| formula | symmetry | case | method | result |
|---|---|---|---|---|
| 1T-titanium(IV) sulfide | P3̄m1 | -2% uniaxial strain parallel to [0001] | LDA | DOS within ~0.2 eV of E_F 0.222 states/eV per atom; mean Fermi speed 3.793 10⁵ m/s; strain energy 1.672 meV atom⁻¹; uniaxial stress (tension positive) -1.605 GPa |
| Ca₂NbN₃ | C2/c | -3% biaxial strain in (010), no Poisson relaxation | PBEsol | reciprocal of the direction-averaged inverse hole effective mass 1.534 m0; strain energy 18.75 meV atom⁻¹; half-trace of the in-plane stress tensor (compression negative) -6.806 GPa |
| In₄Bi₃Sb | I4mm | - | PBEsol | DOS within ~0.2 eV of E_F 0.263 states/eV per atom |
| CsMg₄SbAs₂ | P4/mmm | biaxially strained by +1% in the (100) plane | HSE06 | electron effective mass m* 0.22 m0 |